DFT results

According to HISS+SOC, Cd2 Cl7 Rb3 (I4/mmm, no. 139) (remark: without LO-TO splitting) has an ω<sub>max</sub>(Γ) of 242 cm-1. According to HSE, β-TiCu<sub>3</sub> (remark: without LO-TO splitting) has an ω<sub>max</sub>(Γ) of 266 cm-1. At the r²SCAN level, C4 Mo1 Si1 V2 (P3m1, no. 156) (-1.5% (0001) biaxial strain, out-of-plane dimension fixed) (remark: without LO-TO splitting) shows an ω<sub>max</sub>(Γ) of 781 cm-1. According to GGA-PBEsol, F6 Rb1 Ta1 (Fm-3m, no. 225) (under uniaxial strain of +1% in the [001] direction) (remark: without LO-TO splitting) has an ω<sub>max</sub>(Γ) of 679 cm-1. At the r²SCAN level, Au6 Nb2 Ta1 (R-3m, no. 166) (remark: without LO-TO splitting) shows an ω<sub>max</sub>(Γ) of 183 cm-1. At the SevenNet-l3i5 (machine-learned potential) level, Cd5 S3 Se2 (I-4m2, no. 119) (under uniaxial strain of +1% in the [001] direction) (remark: without LO-TO splitting) shows an ω<sub>max</sub>(Γ) of 259 cm-1. According to GGA-PBEsol, Mo1 Ta1 W1 Zr1 (F-43m, no. 216) (remark: without LO-TO splitting) has an ω<sub>max</sub>(Γ) of 226 cm-1. At the r²SCAN level, Bi1 O6 Sb1 Sr1 (P312, no. 149) (under uniaxial strain of -3% in the [11-20] direction) (remark: without LO-TO splitting) shows an ω<sub>max</sub>(Γ) of 649 cm-1.